{"formula": "corundum (aluminum(III) oxide)", "case": "Hf substitutional on Al next to a N substitutional on O, charge -1, spin 1/2, about C1 symmetry, nucleus: O with 3 Al at 1.79 to 1.99 Å and 1 Hf at 2.08 Å, 2.08 Å from the atom with the most spin", "xc": "r2SCAN on HSE06 geometries", "remark": "the sign means little, as η is near 1", "¹⁷O quadrupole coupling constant [MHz]": -2.39}
{"formula": "(101) surface of α-cristobalite SiO2 bearing 2.4 trimethylsiloxy and 2.4 OH groups per square nanometer", "case": "N atom (in a molecule with no bond to the surface; bonded to C and Mo; one of 2 alike) of intact adsorbed Mo(NtBu)2(NMe2)2, surface coverage 0.61 nm⁻²", "xc": "HSE06 ΔSCF on r2SCAN+rVV10 geometries", "remark": "its lab check passed, but had no case like this; one of several forms of this termination", "N 1s core ionization energy (relative to the vacuum level of the surface with no adsorbate, calibrated using one experimental peak) [eV]": 401.40}
{"formula": "amorphous SnO2", "case": "reaction Sn-O + H2O → Sn-OH + H-O of one molecule with one Sn-O bond, at the bond with the lowest transition state found", "xc": "PBE0-D3(BJ) on r2SCAN+rVV10 geometries", "remark": "barely checked against measurements; a learned potential made the glass; probably about 0.2 eV too low, to judge by coupled cluster on molecules; the search is unsure in glasses with a metal; the molecule may have easier ways to react; the attacked bond doesn't fully break", "activation barrier ΔE‡ referenced to the molecule's most stable precursor state at the bond [eV]": 0.05}
{"formula": "hexagonal lanthanum sesquioxide", "sg": "P-3m1, trigonal", "case": "Bi substitutional on La, charge +1, spin 1/2, about C3v symmetry, nucleus: La with 7 O at 2.35 to 2.74 Å, 3.58 Å from the atom with the most spin, mean of 3 alike", "xc": "DD-PBE0 on HSE06 geometries", "remark": "this charge is never the stable one; the isotropic part lacks core polarization", "¹³⁹La isotropic hyperfine coupling constant [MHz]": -4.09, "b(¹³⁹La) (A∥ = a_iso + 2b) [MHz]": 0.18}
{"formula": "gaseous P(SiMe3)Cl2", "case": "name: dichloro(trimethylsilyl)phosphine", "xc": "ωB97M-V without VV10//ωB97X-D3(BJ)", "total dipole moment [D]": 2.76}
{"formula": "hydrogen ingress at the (10-10) face of ruthenium", "case": "most weakly bound H of a 14.4 atoms/nm² adlayer (10 per cell), others left on the surface, from its most stable site ≤2.15 Å deep to the most stable one 2.15–4.3 Å deep, no tunneling", "xc": "rev-vdW-DF2 + harmonic transition-state theory", "remark": "not checked against measurements", "decimal logarithm of the rate constant k in reciprocal seconds at 200 °C": 4.9, "decimal logarithm of the rate constant k in reciprocal seconds at 300 °C": 6.3, "decimal logarithm of the rate constant k in reciprocal seconds at 400 °C": 7.3}
{"formula": "gallium zinc oxide (amorphous, 1 Ga per 1 Zn)", "case": "O atom (bonded to 1 Ga and 3 Zn; 2.89 Å from the defect) at interstitial H (charge +1; as a hydroxyl; nearest metals Zn at 2.4 Å, Zn at 2.4 Å, Zn at 2.4 Å, Zn at 2.7 Å and Ga at 2.7 Å)", "xc": "r²SCAN", "remark": "not checked against measurements; a learned potential made the glass; without the cell's charged background, about 0.2 eV higher per unit of positive charge; with the core hole its sign may differ", "initial-state O 1s core-level binding energy shift relative to the O average in the defect-free film [eV]": 0.22, "O 1s BE shift (initial state only, same atom, defective minus pristine) [eV]": 0.38}
{"formula": "hydroxylated monoclinic ZrO2(-111), with 4.5 bridging OH per nm²", "case": "reaction O-H* + Zr(NEt2)4 → O-Zr(NEt2)3* + HNEt2 (first ligand exchange), 1.33 nm² cell", "xc": "rev-vdW-DF2//r2SCAN+rVV10", "remark": "r2SCAN+rVV10 missed its lab check on barriers; a barrierless path may exist", "forward barrier from the adsorbed state [eV]": 0.18, "ETS relative to the separated reactants [eV]": -1.50, "reverse activation energy relative to the adsorbed products [eV]": 0.83}